Simulation summary

formula, symmetry, functional, result
K4Ce3MnSe8, #166, r2SCAN+rVV10, Mn-site Vzz 0.59 ×10²¹ V/m²; (Vxx − Vyy)/Vzz at the Mn site 0.00; size of the Mn NMR quadrupolar coupling CQ 4.72 MHz; highest nuclear quadrupole resonance frequency of manganese 1.42 MHz
In2CrWO8, #65, r2SCAN+U, In-site Vzz 7.82 ×10²¹ V/m²; (Vxx − Vyy)/Vzz at the In site 0.03; size of the In NMR quadrupolar coupling CQ 146 MHz; highest nuclear quadrupole resonance frequency of indium 24.3 MHz; Cr-site Vzz 10.7 ×10²¹ V/m²; (Vxx − Vyy)/Vzz at the Cr site 0.36
SrRhRuO6, #149, DFT-r2SCAN, Ru-site Vzz 0.96 ×10²¹ V/m²; (Vxx − Vyy)/Vzz at the Ru site 0.00; size of the Ru NMR quadrupolar coupling CQ 10.7 MHz; highest nuclear quadrupole resonance frequency of ruthenium 3.20 MHz; O-site Vzz -5.39 ×10²¹ V/m²; (Vxx − Vyy)/Vzz at the O site 0.71
Pb2InTaO6, #12, DFT-r2SCAN, Ta-site Vzz -8.55 ×10²¹ V/m²; (Vxx − Vyy)/Vzz at the Ta site 0.40; size of the Ta NMR quadrupolar coupling CQ 656 MHz; highest nuclear quadrupole resonance frequency of tantalum 138 MHz
V2AsN, #194, DFT-r2SCAN, V-site Vzz -0.82 ×10²¹ V/m²; (Vxx − Vyy)/Vzz at the V site 0.00; size of the V NMR quadrupolar coupling CQ 1.03 MHz; highest nuclear quadrupole resonance frequency of vanadium 0.220 MHz; As-site Vzz -12.6 ×10²¹ V/m²; (Vxx − Vyy)/Vzz at the As site 0.00
teepleite (Na2[B(OH)4]Cl), -, DFT-r2SCAN, Na-site Vzz 1.01 ×10²¹ V/m²; (Vxx − Vyy)/Vzz at the Na site 0.40; size of the Na NMR quadrupolar coupling CQ 2.53 MHz; highest nuclear quadrupole resonance frequency of sodium 1.30 MHz; H-site Vzz 4.09 ×10²¹ V/m²; (Vxx − Vyy)/Vzz at the H site 0.08
Li2ScPuO6, R3, r2SCAN+U, Sc-site Vzz -0.193 ×10²¹ V/m²; (Vxx − Vyy)/Vzz at the Sc site 0.00; size of the Sc NMR quadrupolar coupling CQ 1.03 MHz; highest nuclear quadrupole resonance frequency of scandium 0.220 MHz
NiPdCuSn, #119, DFT-r2SCAN, Ni-site Vzz 2.57 ×10²¹ V/m²; (Vxx − Vyy)/Vzz at the Ni site 0.00; size of the Ni NMR quadrupolar coupling CQ 10.1 MHz; highest nuclear quadrupole resonance frequency of nickel 5.04 MHz; Pd-site Vzz 3.86 ×10²¹ V/m²; (Vxx − Vyy)/Vzz at the Pd site 0.00
La2Pt3InSn4, P-4m2, DFT-r2SCAN, La-site Vzz 6.39 ×10²¹ V/m²; (Vxx − Vyy)/Vzz at the La site 0.35; size of the La NMR quadrupolar coupling CQ 31.8 MHz; highest nuclear quadrupole resonance frequency of lanthanum 6.73 MHz; In-site Vzz -10.8 ×10²¹ V/m²; (Vxx − Vyy)/Vzz at the In site 0.00
BaIn7Sn5, #44, DFT-r2SCAN, Ba-site Vzz 3.36 ×10²¹ V/m²; (Vxx − Vyy)/Vzz at the Ba site 0.03; size of the Ba NMR quadrupolar coupling CQ 19.2 MHz; highest nuclear quadrupole resonance frequency of barium 9.58 MHz
Ag2In2SnS6, C2/m, DFT-r2SCAN, Ag-site Vzz -10.3 ×10²¹ V/m²; (Vxx − Vyy)/Vzz at the Ag site 0.23; In-site Vzz 8.03 ×10²¹ V/m²; (Vxx − Vyy)/Vzz at the In site 0.10; size of the In NMR quadrupolar coupling CQ 150 MHz; highest nuclear quadrupole resonance frequency of indium 25.0 MHz
CaHgCl2, #166, r2SCAN+rVV10, Ca-site Vzz 1.09 ×10²¹ V/m²; (Vxx − Vyy)/Vzz at the Ca site 0.00; size of the Ca NMR quadrupolar coupling CQ 1.07 MHz; highest nuclear quadrupole resonance frequency of calcium 0.230 MHz; Cl-site Vzz -1.21 ×10²¹ V/m²; (Vxx − Vyy)/Vzz at the Cl site 0.00
La3Zn2Al3, #63, DFT-r2SCAN, Zn-site Vzz 1.98 ×10²¹ V/m²; (Vxx − Vyy)/Vzz at the Zn site 0.05; size of the Zn NMR quadrupolar coupling CQ 5.83 MHz; highest nuclear quadrupole resonance frequency of zinc 1.75 MHz
Ca2ScRh7As3, #119, DFT-r2SCAN, Ca-site Vzz -0.53 ×10²¹ V/m²; (Vxx − Vyy)/Vzz at the Ca site 0.04; size of the Ca NMR quadrupolar coupling CQ 0.527 MHz; highest nuclear quadrupole resonance frequency of calcium 0.113 MHz
Ca2NiPt4Sn3, P-4m2, DFT-r2SCAN, Ca-site Vzz 2.44 ×10²¹ V/m²; (Vxx − Vyy)/Vzz at the Ca site 0.05; size of the Ca NMR quadrupolar coupling CQ 2.41 MHz; highest nuclear quadrupole resonance frequency of calcium 0.516 MHz; Ni-site Vzz -3.60 ×10²¹ V/m²; (Vxx − Vyy)/Vzz at the Ni site 0.00
La2Fe2Al, #65, DFT-r2SCAN, Al-site Vzz -2.77 ×10²¹ V/m²; (Vxx − Vyy)/Vzz at the Al site 0.90; size of the Al NMR quadrupolar coupling CQ 9.80 MHz; highest nuclear quadrupole resonance frequency of aluminum 2.63 MHz
Mn8N, #136, DFT-r2SCAN, N-site Vzz 1.15 ×10²¹ V/m²; (Vxx − Vyy)/Vzz at the N site 0.33; size of the N NMR quadrupolar coupling CQ 0.570 MHz; highest nuclear quadrupole resonance frequency of nitrogen 0.475 MHz
YCrGeO5, Pbam, r2SCAN+U, Y-site Vzz 6.78 ×10²¹ V/m²; (Vxx − Vyy)/Vzz at the Y site 0.83; Cr-site Vzz 1.35 ×10²¹ V/m²; (Vxx − Vyy)/Vzz at the Cr site 0.38; size of the Cr NMR quadrupolar coupling CQ 4.90 MHz; highest nuclear quadrupole resonance frequency of chromium 2.51 MHz
CaTiF6, #225, DFT-r2SCAN, Ca-site Vzz 0.00 ×10²¹ V/m²; Ti-site Vzz 0.00 ×10²¹ V/m²; F-site Vzz 6.22 ×10²¹ V/m²; (Vxx − Vyy)/Vzz at the F site 0.00
Zr3Pt12Al, P4/mmm, DFT-r2SCAN, Al-site Vzz -0.10 ×10²¹ V/m²; (Vxx − Vyy)/Vzz at the Al site 0.00; size of the Al NMR quadrupolar coupling CQ 0.371 MHz; highest nuclear quadrupole resonance frequency of aluminum 0.111 MHz
C14 ZrOs2, -, DFT-r2SCAN, Zr-site Vzz 0.11 ×10²¹ V/m²; (Vxx − Vyy)/Vzz at the Zr site 0.00; size of the Zr NMR quadrupolar coupling CQ 0.448 MHz; highest nuclear quadrupole resonance frequency of zirconium 0.134 MHz
Ca2ZnGe, #11, DFT-r2SCAN, Zn-site Vzz 11.2 ×10²¹ V/m²; (Vxx − Vyy)/Vzz at the Zn site 0.26; size of the Zn NMR quadrupolar coupling CQ 33.1 MHz; highest nuclear quadrupole resonance frequency of zinc 9.82 MHz; Ge-site Vzz -0.85 ×10²¹ V/m²; (Vxx − Vyy)/Vzz at the Ge site 0.23
ZnGa8Al2, #123, DFT-r2SCAN, Zn-site Vzz 1.55 ×10²¹ V/m²; (Vxx − Vyy)/Vzz at the Zn site 0.00; size of the Zn NMR quadrupolar coupling CQ 4.56 MHz; highest nuclear quadrupole resonance frequency of zinc 1.37 MHz; Al-site Vzz 0.07 ×10²¹ V/m²; (Vxx − Vyy)/Vzz at the Al site 0.00
Rb2GaPuCl6, #14, r2SCAN+U, Rb-site Vzz -1.46 ×10²¹ V/m²; (Vxx − Vyy)/Vzz at the Rb site 0.38; size of the Rb NMR quadrupolar coupling CQ 4.71 MHz; highest nuclear quadrupole resonance frequency of rubidium 2.41 MHz; Ga-site Vzz 0.63 ×10²¹ V/m²; (Vxx − Vyy)/Vzz at the Ga site 0.63